Simulation summary

At the r2SCAN level, AgMgCuSe2 [P2/c] shows a mean electronic dielectric constant ε∞ of 6.682 and a zero-frequency electronic refractive index (directional average) of 2.585.
According to HSE06, In4Ga2P3As3 [P3m1] has a theoretical band gap of 0.77 eV.
At the SOGGA11-X level, Pb3SSeTe [No. 156] shows a theoretical band gap of 2.13 eV.
According to MACE-MPA-0 (machine-learned potential), Ca2HgZn3O6 [No. 156] has a min. optical phonon freq. at Γ (imag. as negative) of 20.57 cm^-1.